Al,Si-codoped m-Hf₀.₅Zr₀.₅O₂ (P21/c), 6.25% Al and 3.12% Si per cation site, compensating V_O on 1.56% of O sites (fully relaxed, single Zr₁₅Hf₁₄Al₂SiO₆₃ SQS) was studied in r2SCAN meta-GGA (remark: not checked against measurements), where its ⟨ε∞⟩ equals 4.53.

the gas-phase dissociative ionization e⁻ + NiMe → Ni⁺ + CH3 + 2 e⁻ was studied in PBE0-D3(BJ)//ωB97X-D3(BJ) (remark: not checked against measurements; the double hybrid and the other functionals disagree), where its thermochemical threshold at 0 K equals 10.23 eV.

An O atom (bonded to 1 In and 2 Ga; 3.69 Å from the defect) at an O vacancy holding two H (charge +2; as one H on metal and a hydroxyl; the missing O was bonded to 1 In, 1 Ga and 2 Zn; nearest metals Zn at 1.7 Å, Ga at 2.0 Å, Zn at 2.1 Å, In at 3.0 Å and Ga at 3.4 Å) in non-crystalline In–Ga–Zn oxide with [In]:[Ga]:[Zn] = 3:1:2 was studied in LAK on r2SCAN geometries (remark: such values missed their lab check; a learned potential made the glass; includes a lasting rearrangement of the glass), where its C_Q (e²qQ/h) of ¹⁷O equals 4.77 MHz.

Within optB88-vdW//rev-vdW-DF2, the reaction Al(CH3)BrCl* → Al(CH3)Br* + Cl* on Al-terminated Al3Ti(110) (remark: this method puts whole depositions too far uphill) is found to have an energy of reaction with all species adsorbed separately of 0.22 eV.

Within transition-state theory on RPBE//r2SCAN+rVV10, the reaction GeH4(g) → GeH3* + H* (dissociative adsorption) at the two atoms of one dimer (bare Si and bare Si) on Si₀.₂₅Ge₀.₇₅ (001) surface, 2×1 reconstruction, no adsorbates (surface cell area 2.51 nm²) (remark: r2SCAN+rVV10 missed its lab check on barriers; one random arrangement of the alloy) is found to have a log10(rate/s⁻¹) per free site from the gas at 1 Torr, 300 °C of -1.2, a log10(rate/s⁻¹) per free site from the gas at 1 Torr, 400 °C of -0.6 and a log10(rate/s⁻¹) per free site from the gas at 1 Torr, 500 °C of -0.1.

Within DD-PBE0 on HSE06 geometries, a missing germanium atom neighboring a hydrogen interstitial in rutile GeO₂ (charge -2, spin 1/2, about Cs symmetry, nucleus: Ge with 6 O at 1.76 to 1.97 Å, 1.91 Å from the atom with the most spin) is found to have a ⁷³Ge NQCC (eQV_zz/h) of 30.8 MHz and a Voronoi spin population of the atom of -0.008 electrons.

Phosphorus vacancies in zinc-blende GaP in F4̄3m (charge state +1, free-carrier scattering neglected) was studied in HSE06 (partly with r2SCAN force constants) + T-matrix and Boltzmann transport (remark: the same calculation in r2SCAN missed its lab check on dopants that give free carriers; the defect's scattering is probably a little low; a lower structure may have been missed; this charge state may not be the stable one; rough, as an atom is too loosely held to be harmonic), where its defect density threshold for 10% suppression of κph at T = 300 K equals 5.9e+17 cm^-3 and its defect density threshold for 50% suppression of κph at T = 300 K equals 1.1e+19 cm^-3.

Within HSE06 hybrid DFT, carbon replacing oxygen neighboring a hydrogen interstitial in alpha-quartz SiO₂ (ground-state structure at each charge state q) (remark: not checked against measurements) is found to have a relaxation volume ΔV_rel of the -1 charge state, Fermi energy at the valence band edge of 14.0 Å^3, a relaxation volume in charge state -1 with the Fermi level at the conduction band minimum of -2.8 Å^3, a change in formation energy per unit tensile biaxial strain in the (001) plane for charge state -1 with the Fermi level at the valence band maximum of -65 meV/%, a strain derivative of the defect formation energy for uniaxial stress along [100] (tensile strain positive), charge state -1, EF at the VBM, minimum over defect orientations of -49 meV/% and a maximum strain derivative of the defect formation energy over orientations, uniaxial tension along [100], charge state -1, Fermi level at the VBM of -22 meV/%.

Within RPBE//rev-vdW-DF2, CH₂CHCH* + O* → CHCHCH* + OH* on Co(0001) (remark: not checked against measurements) is found to have an energy of reaction with all species adsorbed separately of 0.25 eV.

Within ωB97M(2)//PBE0-D3(BJ), the gas-phase reaction SiPh(OMe)3 → SiPh(OMe)2 + OMe (remark: not checked against measurements) is found to have a BDE_298 of 514.1 kJ mol⁻¹.

Within LAK with a full core hole on r2SCAN geometries, an O atom (neighbours In at 2.06 Å (which has 5 O), In at 2.15 Å (6 O), In at 2.17 Å (5 O)) in amorphous In2O3 (defect-free, quenched sample 4, 1 eV broadening, energy scale calibrated to ZnO's measured peak) (remark: not checked against measurements; a learned potential made the glass) is found to have an O K-edge XAS peak cross-section (1st of 3 peaks) of 0.70 Mb, an O K-edge XAS intensity at the top of peak 2 of 3 (as a cross section) of 0.78 Mb and an oxygen K-edge X-ray absorption cross section at peak 3 of 3 of 0.47 Mb.

Within r2SCAN+rVV10, Hf(NO3)4 adsorbed on amorphous Ta2O5 with 4.7 OH per nm² (1.27 nm² cell) (remark: one patch of a glass that a learned potential made; the slab has a lower form) is found to have a shortest Hf–O distance between the molecule and the surface (Hf in the molecule, O in the surface) of 2.06 Å, a shortest O–H distance between the molecule and the surface (O in the molecule, H in the surface) of 1.75 Å, a maximum Hf-O bond elongation upon adsorption of 8 % and a net QTAIM (Bader) charge of the adsorbed species of -0.16 e.